Calculated properties

[r²SCAN] TaMoN (P4/nmm), (101) surface, 11.4 Å film: mean distance to the nearest neighbour = 2.143 Å, distance between the film's outermost nuclei = 10.32 Å, shortest distance between two atoms = 1.991 Å
[HSE06] vacancy-ordered double perovskite rubidium hexabromopalladate(110) surface, 10.9 Å thick: mean distance to the nearest neighbour = 2.721 Å, distance between the film's outermost nuclei = 10.86 Å, shortest distance between two atoms = 2.458 Å
[r²SCAN] Ru5Rh (C2/m), (100) surface, 12.3 Å film: mean distance to the nearest neighbour = 2.584 Å, distance between the film's outermost nuclei = 10.42 Å, shortest distance between two atoms = 2.534 Å
[r²SCAN] HfTaSi2C4(11-20) surface (No. 156), 6.5 Å thick: mean distance to the nearest neighbour = 1.913 Å, distance between the film's outermost nuclei = 5.463 Å, shortest distance between two atoms = 1.791 Å
[r²SCAN+D3(BJ)] BiSbSeTe2 (No. 166), two-dimensional crystal, number of layers: 3: mean distance to the nearest neighbour = 3.011 Å, height between the outermost atoms = 27.51 Å, mean spacing of the layers = 10.20 Å
[HSE06+D3] ZrTeS4 (P2/m), sheet, 1 layer: mean distance to the nearest neighbour = 2.579 Å, height between the outermost atoms = 2.925 Å, lattice constant a = 3.709 Å, lattice constant b = 6.531 Å
[r²SCAN] YCo2BGe(100) surface (No. 107), 5.6 Å thick: mean distance to the nearest neighbour = 2.186 Å, distance between the film's outermost nuclei = 4.216 Å, shortest distance between two atoms = 1.916 Å
[r²SCAN] ordered Mg0.5Zn0.5O(100) surface (No. 33), 14.1 Å thick: mean distance to the nearest neighbour = 1.929 Å, distance between the film's outermost nuclei = 12.16 Å, shortest distance between two atoms = 1.852 Å
[r²SCAN] Pt4AuSn (P21/m), (001) surface, 13.8 Å film: mean distance to the nearest neighbour = 2.777 Å, distance between the film's outermost nuclei = 11.95 Å, shortest distance between two atoms = 2.741 Å
[r²SCAN] SrPtCuAs2 (strontium platinum copper arsenide) (No. 129), (100) surface plane, 4.3 Å thick: mean distance to the nearest neighbour = 2.536 Å, distance between the film's outermost nuclei = 2.674 Å, shortest distance between two atoms = 2.383 Å
[PBEsol] intermetallic PtPd4Ni4(110) surface (No. 139), 11.3 Å thick: mean distance to the nearest neighbour = 2.554 Å, distance between the film's outermost nuclei = 9.369 Å, shortest distance between two atoms = 2.486 Å
[PBEsol] MgY8S4 (magnesium yttrium sulfide) (No. 87), (101) surface plane, 3.7 Å thick: mean distance to the nearest neighbour = 2.686 Å, distance between the film's outermost nuclei = 2.822 Å, shortest distance between two atoms = 2.624 Å
[r²SCAN] AgNiS2 (silver nickel sulfide) (No. 194), (11-20) surface plane, 8.3 Å thick: mean distance to the nearest neighbour = 2.227 Å, distance between the film's outermost nuclei = 6.586 Å, shortest distance between two atoms = 2.128 Å
[PBEsol] intermetallic Y2FeGa6(111) surface (No. 225), 19.8 Å thick: mean distance to the nearest neighbour = 2.535 Å, distance between the film's outermost nuclei = 17.84 Å, shortest distance between two atoms = 2.383 Å
[PBEsol] Mg2InN (magnesium indium nitride), film, in (11-20) orientation,, ca. 8 Å thick, in the ordered crystal's own setting, outermost In sites occupied by Al: mean distance to the nearest neighbour = 2.237 Å, height between the outermost atoms = 6.270 Å, distance from a replaced site to the nearest atom of the rest of the film = 2.779 Å
[PBEsol] intermetallic HfRhCoGa(110) surface (No. 216), 8.6 Å thick: mean distance to the nearest neighbour = 2.542 Å, distance between the film's outermost nuclei = 6.710 Å, shortest distance between two atoms = 2.460 Å
[r²SCAN] Ta3Nb2W5 (P2/m), (110) surface, 4.7 Å film: mean distance to the nearest neighbour = 2.580 Å, distance between the film's outermost nuclei = 4.117 Å, shortest distance between two atoms = 2.465 Å
[r²SCAN] intermetallic In2Sn5(010) surface (No. 71), 11.2 Å thick: mean distance to the nearest neighbour = 3.130 Å, distance between the film's outermost nuclei = 9.699 Å, shortest distance between two atoms = 3.006 Å
[r²SCAN] Ca2N2I(010) surface (No. 15), 8.1 Å thick: mean distance to the nearest neighbour = 2.093 Å, distance between the film's outermost nuclei = 7.557 Å, shortest distance between two atoms = 1.259 Å
[r²SCAN] Ag2CuSbSe4(100) surface (No. 121), 14.3 Å thick: mean distance to the nearest neighbour = 2.491 Å, distance between the film's outermost nuclei = 14.31 Å, shortest distance between two atoms = 2.407 Å
[HSE06] scandium sesquisulfide (Sc2S3) (No. 70), (001) surface plane, 10.9 Å thick: mean distance to the nearest neighbour = 2.492 Å, distance between the film's outermost nuclei = 9.176 Å, shortest distance between two atoms = 2.428 Å
[PBEsol] Mn2Ag2AlS6 (manganese silver aluminum sulfide), film, in (010) orientation,, ca. 10 Å thick, in the ordered crystal's own setting, outermost S sites occupied by Se: mean distance to the nearest neighbour = 2.298 Å, height between the outermost atoms = 9.037 Å, distance from a replaced site to the nearest atom of the rest of the film = 2.325 Å
[r²SCAN] intermetallic Ca5Ag4Zn(101) surface (No. 123), 14.3 Å thick: mean distance to the nearest neighbour = 3.079 Å, distance between the film's outermost nuclei = 13.74 Å, shortest distance between two atoms = 2.934 Å
[r²SCAN] intermetallic Au2Ag3Zn6(100) surface (No. 12), 12.5 Å thick: mean distance to the nearest neighbour = 2.611 Å, distance between the film's outermost nuclei = 10.44 Å, shortest distance between two atoms = 2.556 Å
[r²SCAN] TlInF3 (thallium indium fluoride) (No. 12), (110) surface plane, 4.2 Å thick: mean distance to the nearest neighbour = 2.157 Å, distance between the film's outermost nuclei = 3.739 Å, shortest distance between two atoms = 2.031 Å
[r²SCAN] CrB-type manganese monoboride(001) surface, 17.6 Å thick: mean distance to the nearest neighbour = 1.973 Å, distance between the film's outermost nuclei = 16.24 Å, shortest distance between two atoms = 1.758 Å
[r²SCAN+D3(BJ)] RhTeBr (P3m1), sheet, 3 layers: mean distance to the nearest neighbour = 2.598 Å, height between the outermost atoms = 15.49 Å, mean spacing of the layers = 6.277 Å
[r²SCAN] Y2SiSe(11-20) surface (No. 166), 8.1 Å thick: mean distance to the nearest neighbour = 2.795 Å, distance between the film's outermost nuclei = 6.404 Å, shortest distance between two atoms = 2.725 Å
[HSE06] BaBiS2F(100) surface (No. 129), 4.2 Å thick: mean distance to the nearest neighbour = 2.518 Å, distance between the film's outermost nuclei = 4.515 Å, shortest distance between two atoms = 2.425 Å
[r²SCAN] WMoCrC3 (tungsten molybdenum chromium carbide) (No. 156), (11-20) surface plane, 7.1 Å thick: mean distance to the nearest neighbour = 2.032 Å, distance between the film's outermost nuclei = 5.629 Å, shortest distance between two atoms = 1.888 Å
[r²SCAN] WNiSi (tungsten nickel silicide) (No. 62), (001) surface plane, 3.5 Å thick: mean distance to the nearest neighbour = 2.342 Å, distance between the film's outermost nuclei = 2.369 Å, shortest distance between two atoms = 2.276 Å
[r²SCAN] SrCo2GeN (Cmcm), (100) surface, 5.8 Å film: mean distance to the nearest neighbour = 2.034 Å, distance between the film's outermost nuclei = 4.021 Å, shortest distance between two atoms = 1.673 Å